First-principles data

compound  symmetry  case  functional  remark  result
Mo5Al  Cmmm  -  optB88-vdW  -  density of states within about 0.2 eV of the Fermi energy 0.982 states/eV per atom
RbVSe2  I-4m2  -  PBEsol  -  density of states within about 0.2 eV of the Fermi energy 0.461 states/eV per atom; average band velocity magnitude at EF 2.575 10⁵ m/s; spin polarisation near the Fermi level 99.38 %; GH 15.14 GPa; aggregate Young's modulus Y (VRH) 39.27 GPa; elastic modulus C11 57.29 GPa
MgZr3Ir2NiAl2  Amm2  -  r²SCAN+SOC  -  density of states within about 0.2 eV of the Fermi energy 0.599 states/eV per atom
SrZnGaGe2  I-4m2  -  HSE06  -  density of states within about 0.2 eV of the Fermi energy 0.267 states/eV per atom; GH 22.79 GPa; aggregate Young's modulus Y (VRH) 60.08 GPa; elastic modulus C11 74.43 GPa; elastic modulus C12 53.25 GPa; elastic modulus C13 40.02 GPa
Cr6ZnSi  P4/mmm  -  PBEsol+SOC  doubtful  density of states within about 0.2 eV of the Fermi energy 0.505 states/eV per atom; maximum atom-resolved spin moment 2.163 μ_B; largest absolute orbital contribution to an atom's magnetic moment 0.013 μ_B
HfCuGe  P63/mmc  -  LAK  -  density of states within about 0.2 eV of the Fermi energy 0.323 states/eV per atom
TaCo2B2  I4/mmm  -1.5% (110) biaxial strain  HSE03  -  density of states within about 0.2 eV of the Fermi energy 0.347 states/eV per atom; strain energy Es 10.01 meV/atom; mean in-plane normal stress in the tension-positive convention -11.71 GPa
AlZn3  Pm-3m  in the AlPd3 lattice  LDA+SOC  -  density of states within about 0.2 eV of the Fermi energy 0.294 states/eV per atom; average band velocity magnitude at EF 13.65 10⁵ m/s